Computed values

triclinic Ca12V7ReO32 [P1, no. 1] / HSE / theoretical electronic band gap 2.15 eV
tetragonal InAlTe2 [I4/mcm, no. 140] / HSE / theoretical electronic band gap 0.20 eV
tetragonal ErTiGe [P4/nmm, no. 129] / r²SCAN (remark: 4f levels left out) / theoretical electronic band gap 0.00 eV
triclinic Ca2ZrTiGe2O10 [P-1, no. 2] / HSE / theoretical electronic band gap 4.99 eV